DFT results

## Sc4InBiO in P21/m, neutral Sc vacancy (site 2 of 3), 28-atom cell, from the pure elements
DFT-PBEsol results
remark: doubtful: it relaxed to a cell whose proportions differ from the given one's by over 8%
defect formation energy: 1.18 eV

## monoclinic Si6CGe5 in Pm, neutral v_Ge defect (site 5 of 5), 24-atom cell, from the pure elements
DFT-r2SCAN results
defect formation energy: 2.59 eV

## monoclinic ordered In0.125Ga0.875P0.875As0.125 in Cm, neutral Ga_P defect (site 1 of 4), 32-atom cell, from the pure elements
DFT-PBEsol results
defect formation energy: 2.48 eV

## orthorhombic Sr5Cu3 in Fmmm, neutral v_Cu defect (9-fold site), 32-atom cell, Cu-rich
SOGGA11 results
remark: doubtful: it includes the strain energy of another functional's geometry
defect formation energy: 0.61 eV

## monoclinic Ge7S2SeTe4 in Cm, neutral v_S defect (site 1 of 2), 42-atom cell, from the pure elements
BEEF-vdW results
remark: doubtful: it includes the strain energy of another functional's geometry
defect formation energy: 1.83 eV

## ZrSn3S7Se in P3m1, neutral Sn vacancy (site 2 of 3), 36-atom cell, from the pure elements
rVV10 results
defect formation energy: 4.72 eV

## monoclinic ordered W0.75Mo0.25O2 in Cm, neutral v_O defect (site 4 of 8), 36-atom cell, from the pure elements
DFT-HSE06 results
remark: doubtful: it includes the strain energy of another functional's geometry
defect formation energy: 4.87 eV

## monoclinic Zn7S6Se in Cm, neutral v_Zn defect (site 3 of 7), 28-atom cell, from the pure elements
DFT-r2SCAN results
defect formation energy: 4.48 eV

## triclinic In3Ga3AlAs7 in P1, neutral As_Ga defect (site 2 of 3), 28-atom cell, from the pure elements
DFT-HSE06 results
remark: doubtful: it includes the strain energy of another functional's geometry
defect formation energy: 2.39 eV

## rhombohedral MgZn6Se7 in R3m, neutral v_Se defect (site 6 of 7), 42-atom cell, from the pure elements
PBEsol+D3 results
remark: doubtful: it includes the strain energy of another functional's geometry
defect formation energy: 3.92 eV

## orthorhombic ordered HgSe0.25Te0.75 in Pmn21, neutral H_i defect, 32-atom cell, from the pure elements
DFT (LDA) results
remark: doubtful: it includes the strain energy of another functional's geometry
defect formation energy: 0.89 eV

## PtNi5Al6 in Pmmm, neutral Ni vacancy (site 3 of 3), 24-atom cell, from the pure elements
SevenNet-l3i5 (machine-learned potential) results
defect formation energy: 0.85 eV

## orthorhombic PtPd4Cu3 in Pmma, neutral v_Cu defect (site 1 of 3), 32-atom cell, from the pure elements
DFT-HSE06 results
remark: doubtful: it includes the strain energy of another functional's geometry
defect formation energy: 1.72 eV

## orthorhombic Ti3AsN in Cmcm, neutral N_As defect, 30-atom cell, from the pure elements
DFT-r2SCAN results
defect formation energy: 1.09 eV

## Sn4GeSi3 in Amm2, neutral Sn vacancy (next to 2 Si and 2 Sn), 32-atom cell, from the pure elements
DFT-PBEsol results
defect formation energy: 2.42 eV

## monoclinic Y8P3S4 in C2/m, neutral v_P defect (site 2 of 2), 30-atom cell, from the pure elements
DFT-r2SCAN results
defect formation energy: 4.05 eV

## rhombohedral PtAgF6 in R-3, neutral Pt_Ag defect, 32-atom cell, from the pure elements
DFT (LDA) results
defect formation energy: 1.17 eV

## Rh3Ni2 in I4/mmm, neutral Ni vacancy, 25-atom cell, Ni-rich
DFT-PBEsol results
defect formation energy: 1.73 eV

## rhombohedral Ga3B2P5 in R3m, neutral v_B defect (site 2 of 2), 30-atom cell, from the pure elements
WC results
remark: doubtful: it includes the strain energy of another functional's geometry
defect formation energy: 1.26 eV

## K2BaThS4 in P2/m, neutral Kr interstitial, 32-atom cell, from the pure elements
DFT-PBEsol results
defect formation energy: 1.84 eV

## ReTe2, neutral Te vacancy (site 1 of 4) in a sheet, 36-atom cell, Te-rich
DFT-PBEsol results
defect formation energy: 2.96 eV

## orthorhombic ordered PbSe0.25Te0.75 in Pmmm, neutral v_Pb defect (site 1 of 3), 32-atom cell, from the pure elements
MACE-MPA-0 (machine-learned potential) results
defect formation energy: 1.67 eV

## Ti6RuAlC4 in P-6m2, neutral Ti vacancy (site 3 of 3), 48-atom cell, from the pure elements
SOGGA11 results
remark: doubtful: it includes the strain energy of another functional's geometry
defect formation energy: 8.06 eV

## triclinic ordered MgPbSe1.5Te0.5 in P1, neutral v_Mg defect (next to 4 Se and 2 Te), 32-atom cell, from the pure elements
DFT-PBEsol results
defect formation energy: 2.68 eV